{"formula": "half-Heusler NdPdBi", "xc": "r2SCAN", "formation energy per atom [eV/atom]": -1.07}